DFT results

| Formula | Symmetry | Case | Theory | Formation energy [eV per atom] | experiment |
|---|---|---|---|---|---|
| In2Au7Pt | Amm2 | spin polarisation off | DFT-r2SCAN | -0.14 | - |
| Pt3Ir3Sr2B4 | P6/mmm | - | DFT-r2SCAN | -0.54 | - |
| VCrMnO6 | P-1 | - | r²SCAN+U | -2.15 | - |
| RuCrMn2O6 | R3 | - | r²SCAN+U | -1.88 | - |
| PbRbSb | Imm2 | - | HSEsol | -0.33 | - |
| Bi2Pt2HfMg | I-42d | - | DFT-r2SCAN | -0.72 | - |
| GaY2Li4Si | Pmma | - | DFT-PBE | -0.37 | - |
| CrLiSi2O6 pyroxene | C2/c | - | r²SCAN+U | -2.85 | - |
| VMn2O4 | Pna2_1 | - | r²SCAN+U | -2.17 | - |
| RaB2C2 | P4/mbm | - | DFT-r2SCAN | -0.19 | - |
| Cu2HgS2 | C2/m | - | r²SCAN+rVV10 | -0.19 | - |
| W2CoNiSi2 | Cmcm | no spin | DFT-r2SCAN | -0.39 | - |
| Y2ZnGe | I-4m2 | - | BEEF-vdW | -0.65 | - |
| Bi2LaLi | P4/nmm | - | r²SCAN+rVV10 | -0.90 | - |
| HfBe2Ba2O6 | R-3m | - | DFT-r2SCAN | -3.23 | - |
| Tb2RhSn2 | C2/m | - | DFT-PBE | -0.81 | - |
| PbHgF4 | Fddd | - | DFT-r2SCAN | -2.09 | - |
| LiCrVO4F | P-1 | - | r²SCAN+U | -2.54 | - |
| SrTiF6 | R-3 | - | PBE0 | -3.80 | - |
| CaRa2Br6 | I4/m | - | r²SCAN+rVV10 | -2.37 | - |
| Mg2Mo3O11 | P3 | - | DFT-r2SCAN | -2.31 | - |
| MoTiC2 | P6_3/mmc | - | DFT-r2SCAN | -0.38 | - |
| Gd2NH2 | P-3m1 | - | DFT-r2SCAN | -1.16 | - |
| W2O5F | P4/mmm | - | DFT-PBE | -2.26 | - |
| AgPtF6 | Cmcm | - | DFT-r2SCAN | -1.45 | - |
| Ca2SBr2 | P6_3/mmc | - | r²SCAN+rVV10 | -2.32 | - |
| TiCs2Sb2S6 | P-3 | - | r²SCAN+rVV10 | -1.05 | - |
| Rh3FeC | Pm-3m | - | DFT-r2SCAN | 0.11 | - |
| RuSrH3 | Pm-3m | - | DFT-r2SCAN | -0.43 | - |
| alpha-MnSO4 | - | - | DFT-PBE | -1.40 | formation enthalpy -254.6 kcal/mol (298 K, evaluated from literature data) |
| GaH2Br5 | P1 | - | r²SCAN+rVV10 | -0.57 | - |
| Mo3AuSeI5 | P-1 | spin polarisation off | DFT-r2SCAN | -0.43 | - |